B2 TiPt | PBEsol (remark: doubtful: two programs disagree under PBEsol) | R(589 nm): 34.94 % | n at 589 nm: 1.772 | n at 193 nm: 1.972 | 193 nm extinction coefficient: 2.055
hexagonal ZrRuSi (P-62m) | MS-B86bl | R(589 nm): 55.05 % | n at 589 nm: 4.347 | 589 nm extinction coefficient: 3.176 | n at 193 nm: 1.907 | 193 nm extinction coefficient: 1.778